crystal  space group  case  functional  remark  substitution energy [eV]
Pb4SSeTe2  R-3m  As_Se, 1 in 4  DFT (r2SCAN)  doubtful  1.68
Sc2C  P-3m1  Re_Sc, 1 in 18  vdW-DF2  -  1.07
ZnCu5Pt2  Pbam  Ga_Cu (site 3 of 3), 1 in 20  PET-OMat-S (machine-learned potential)  -  -0.75
Rh6CaAs4  P-6m2  Sn_As (9-fold site), 1 in 12  SG4  doubtful: it includes the strain energy of another functional's geometry  0.60
phi-In2Ag  I4/mcm  Ir_Ag, 1 in 8  PET-MAD-S 1.6 (machine-learned potential)  -  -0.64
In3Bi3Se8  R-3m  Si substituting for Bi, 1 in 6  MACE-MPA-0 (machine-learned potential)  -  0.97
CaSr2O3  P-3m1  Rb_Sr, 1 in 8  PET-OMat-S (machine-learned potential)  -  4.62
ZnPdYGe2  I-4m2  Si_Ge, 1 in 10  BEEF-vdW  -  -0.24
Hg4S2SeTe  I-42m  Bi substituting for Te, 1 in 4  DFT (r2SCAN)  -  1.31
Cd2Zn5Te7  P1  Hg substituting for Zn (site 2 of 5), 1 in 10  DFT (PBEsol)  -  0.56
InAlSb2  R3m  Pb substituting for Al, 1 in 7  PET-MAD-S 1.6 (machine-learned potential)  -  0.79
AlLaGe  P6_3/mmc  Hf_La (site 1 of 2), 1 in 12  optB88-vdW  -  2.01
ZnIr4Ca2Si3  P-4m2  As_Si (4-fold site), 1 in 9  DFT (r2SCAN)  -  0.40
wurtzite-stannite Cu2MgSiS4  -  Ga_Mg, 1 in 4  hybrid DFT (HSE06)  doubtful: it includes the strain energy of another functional's geometry  2.90
GeSe2  I-42d  I_Se, 1 in 32  r2SCAN+rVV10  doubtful: it includes the strain energy of another functional's geometry  1.10
D019 Ir3W  -  Ru_Ir, 1 in 18  SOGGA  doubtful: it includes the strain energy of another functional's geometry  -0.03
Ni3AgAl4  P4/mmm  Co substituting for Ni (site 1 of 2), 1 in 12  DFT (PBEsol)  -  0.21
W2Ag2O7  P-1  vanadium incorporated on the W sublattice (5-fold site), 1 in 8  vdW-DF2  doubtful: it includes the strain energy of another functional's geometry  0.90
Ge2N2O  Cm  Se_Ge, 1 in 12  r2SCAN+D3(BJ)-ATM  doubtful: it includes the strain energy of another functional's geometry  4.96
GaAl2BP4  Amm2  Pb substituting for Al, 1 in 8  OFR2  doubtful: it includes the strain energy of another functional's geometry  2.74
CuBaSi2P3  P2_1/m  Na_Ba, 1 in 6  DFT (PBEsol)  doubtful  2.46
Au  Fm-3m  Zr_Au, 1 in 27  vdW-DF2  doubtful: it includes the strain energy of another functional's geometry  -1.37
GaPdHf4  P4/mcc  In_Pd, 1 in 4  DFT (r2SCAN)  -  1.30
AgAlO2  Pna21  Nb substituting for Ag, 1 in 8  SevenNet-0 (machine-learned potential)  -  -0.20